First-principles data

According to r²SCAN-L, an Ag_In[0] center (8-fold site) in cubic AgIn3 intermetallic [#221] (24-atom supercell) (remark: doubtful) has a density of states within about 0.4 eV of the Fermi level of 0.405 states/eV per atom. At the GGA-PBEsol level, a Sn_Si center in tetragonal Hf3Si2 (hafnium silicide) [#127] (1 in every 12 substituted) shows a density of states within about 0.4 eV of the Fermi level of 0.653 states/eV per atom. According to r²SCAN, a V_Al[0] center (site 3 of 3) in tetragonal FeIr4Al3 intermetallic [#123] (32-atom supercell) has a density of states within about 0.4 eV of the Fermi level of 0.170 states/eV per atom, a spin polarisation near the Fermi level of 22.81 %, a net spin moment of the cell of 17.8 μB and a largest spin moment on one atom of 3.474 μB. According to rVV10, tetragonal CaScSe2 (calcium scandium selenide) [#129] has a density of states within about 0.4 eV of the Fermi level of 0.425 states/eV per atom. At the HSE level, La3PtSi3 [P-1] shows a density of states within about 0.4 eV of the Fermi level of 0.505 states/eV per atom. According to HSEsol, monoclinic TiAgAl5 intermetallic [#8] has a density of states within about 0.4 eV of the Fermi level of 0.342 states/eV per atom. According to BEEF-vdW, a neutral Pt vacancy (next to 2 Ag, 8 Pt and 2 Zr) in ZrPt6Ag [P4/mmm] (32-atom cell) has a density of states within about 0.4 eV of the Fermi level of 0.799 states/eV per atom. According to r²SCAN, a V_Zr[0] center (site 3 of 3) in trigonal ZrTaC2 (zirconium tantalum carbide) [#156] (36-atom supercell) has a density of states within about 0.4 eV of the Fermi level of 0.241 states/eV per atom. At the r²SCAN level, an Ag_Ti center in B11 TiAu [#129] (1 in every 16 substituted) shows a density of states within about 0.4 eV of the Fermi level of 0.662 states/eV per atom. At the BLYP level, tetragonal SrVNiAs2 (strontium vanadium nickel arsenide) [#119] shows a density of states within about 0.4 eV of the Fermi level of 0.540 states/eV per atom, a spin polarisation near the Fermi level of 44.04 % and a largest spin moment on one atom of 1.344 μB. According to HSE, a V_S[0] center (next to 1 Ge and 2 Sb) in triclinic Ge2SbS3 [#2] (36-atom supercell) has a density of states within about 0.4 eV of the Fermi level of 0.158 states/eV per atom. At the r²SCAN level, a La_Ca center (next to 3 Ba, 1 Ca and 4 Sr) in rhombohedral Ba2Sr2Ca3 intermetallic [#166] (1 in every 12 substituted) shows a density of states within about 0.4 eV of the Fermi level of 1.400 states/eV per atom. According to HSE12s, a V_Ba[0] center (next to 4 Cu and 8 Ge) in orthorhombic Ba2CuGe3 (barium copper germanide) [#69] (24-atom supercell) has a density of states within about 0.4 eV of the Fermi level of 0.350 states/eV per atom. At the r²SCAN level, monoclinic Y4NiRu3Ga intermetallic [#8] shows a density of states within about 0.4 eV of the Fermi level of 0.731 states/eV per atom and an energy of mixing from Y4Ni4Ga and Y4Ru4Ga in the C2/m structure of -8.919 meV/atom. According to DFT-LDA, a neutral Rh-on-In antisite in Ti3IrRhIn3 [P-6] (24-atom cell) has a density of states within about 0.4 eV of the Fermi level of 0.713 states/eV per atom. At the BEEF-vdW level, Pd7Sn [Fm-3m] shows a density of states within about 0.4 eV of the Fermi level of 1.196 states/eV per atom. At the r²SCAN+SOC level, Sc2Ga2Al [P4/mbm] shows a density of states within about 0.4 eV of the Fermi level of 0.449 states/eV per atom. At the rev-vdW-DF2 level, triclinic ordered Hf0.5Zr1.5VN3 [#2] shows a density of states within about 0.4 eV of the Fermi level of 0.478 states/eV per atom. At the GGA-PBEsol level, a Lu_La center (site 1 of 3) in orthorhombic La5Ru2Ga intermetallic [#69] (1 in every 20 substituted) shows a density of states within about 0.4 eV of the Fermi level of 0.894 states/eV per atom. According to GGA-PBEsol, a Zn_Ga center in orthorhombic YCu4Ga intermetallic [#65] (1 in every 6 substituted) has a density of states within about 0.4 eV of the Fermi level of 0.497 states/eV per atom. At the HSE level, orthorhombic LaCoNiGa5 intermetallic [#44] shows a density of states within about 0.4 eV of the Fermi level of 0.302 states/eV per atom. According to MS1, a Co_Ni center (4-fold site) in tetragonal AuNi5Te8 (gold nickel telluride) [#119] (1 in every 10 substituted) has a density of states within about 0.4 eV of the Fermi level of 0.585 states/eV per atom. According to r²SCAN, cubic Ba2MgSbO6 [#225] has a density of states within about 0.4 eV of the Fermi level of 0.658 states/eV per atom. According to r²SCAN, hexagonal Zr2BTe [#194] has a density of states within about 0.4 eV of the Fermi level of 0.415 states/eV per atom. According to r²SCAN, a Rh_Si center in hexagonal Y5Si3 (yttrium silicide) [#193] (1 in every 12 substituted) has a density of states within about 0.4 eV of the Fermi level of 0.606 states/eV per atom. At the r²SCAN+SOC level, a Ge_i[0] center in tetragonal Ca2PdCu4Ge3 (calcium palladium copper germanide) [#115] (30-atom supercell) shows a density of states within about 0.4 eV of the Fermi level of 0.361 states/eV per atom. According to SOGGA, Ta substituting for Hf in Hf3VC4 [Pm-3m] (1 in 12) has a density of states within about 0.4 eV of the Fermi level of 0.337 states/eV per atom. According to r²SCAN+rVV10, a Sn_Si center in Mn5Si3-type pentatitanium trisilicide (1 in every 12 substituted) has a density of states within about 0.4 eV of the Fermi level of 0.654 states/eV per atom. According to HSE, tetragonal WRhPtNi intermetallic [#119] has a density of states within about 0.4 eV of the Fermi level of 0.417 states/eV per atom. According to r²SCAN, orthorhombic FeCoSi (iron cobalt silicide) [#62] has a density of states within about 0.4 eV of the Fermi level of 0.625 states/eV per atom, a spin polarisation near the Fermi level of -45.02 % and a largest spin moment on one atom of 2.619 μB. According to r²SCAN, a V_Ni[0] center in orthorhombic PtNi2B (platinum nickel boride) [#63] (24-atom supercell) has a density of states within about 0.4 eV of the Fermi level of 0.653 states/eV per atom. According to HSEsol+SOC, P substituting for Se (next to 1 Ti and 2 W) in W2TiMoSe8 [Pmm2] (1 in 16) (remark: doubtful: the average over energy may be far from the value at the Fermi level itself, and can even change the other way) has a density of states within about 0.4 eV of the Fermi level of 0.208 states/eV per atom.